Simulation summary

crystal  space group  theory  result
CaSc₂O₄  Pnma, no. 62  r2SCAN meta-GGA  m_h* (∥ a) 1.4 m_0; effective hole mass along the crystallographic c axis 2.3 m_0; hole mass along the b-axis 4.7 m_0
RbNaGeO₃  Pna2₁, no. 33  r2SCAN meta-GGA  volume 15 Å³/atom